DFT results

Q: What does LDA give for KH2PO3S [Cm] (+1% biaxial strain in the (010) plane)?
A: The calculated band gap is 4.37 eV.

Q: What does GGA-PBEsol give for YCu [Pm-3m] (remark: without LO-TO splitting)?
A: The highest-frequency Γ mode without LO–TO splitting is 164 1/cm.